DFT results

HSE06 (relaxed in HSE06) run on O2 interstitial in amorphous InGaZnO4 with a low mass density of 5.24 g cm⁻³, site bordering a void, geometry at charge 0: spin-triplet O2, both O atoms without metal bonds (remark: a learned potential made the glass; not checked against measurements, and a related check on crystals missed; one site in one model; includes a lasting rearrangement of the glass) finished: transition level below conduction band (0/-2) = 0.45 eV, transition level below conduction band (0/-1) = 0.63 eV, transition level below conduction band (-1/-2) = 0.27 eV